Computed values

the (001) MnP-type ZrTe surface (outermost layer Te, subsurface Zr) was studied in r2SCAN, where its outer atoms move out from slab middle (Te) equals 0.23 Å.

Within r²SCAN+rVV10, the (001) triclinic Bi2 F12 Zn1 surface (P-1) (outermost layer F, subsurface F and F) is found to have an outer atoms move out from slab middle (F) of 0.02 Å.

the (001) tetragonal Ag3 Pd1 Sc4 surface (P4/mmm) (outermost layer Sc, subsurface Pd) was studied in r2SCAN, where its work function equals 3.30 eV.

the (110) orthorhombic Ba2 Bi2 Zn1 surface (Ibam) (outermost layer Ba, subsurface Bi, from the bulk band edges) was studied in HSE06, where its ionization energy equals 2.61 eV.

Within r2SCAN, the (101) tetragonal Ge1 O4 Zr1 surface (I4_1/amd) (outermost layer Zr, subsurface 2 O) is found to have a filled surface states above valence top of 0.73 eV, an empty surface states below conduction bottom of 0.18 eV and a tensile surface stress averaged over directions of -0.6 N/m.

Within HSE06, the C_B–O_N complex in cubic BN (remark: shallow levels aren't counted) is found to have a highest stable charge of 2 e.

Y vacancy in Y4Si2O7S3 (I41/amd) (site 16h at 0 0.01 0.34) was studied in r²SCAN with HSE06 band edges (remark: further charges may be stable), where its unpaired electrons (charge +1) equals 0.00, its unpaired electrons (charge -2) equals 1 and its unpaired electrons (charge -3) equals 0.00.

the (103) tetragonal Ba1 Ga1 In1 Mg2 surface (I4mm) (outermost layer Mg, subsurface Ga) was studied in r2SCAN, where its work function equals 3.19 eV.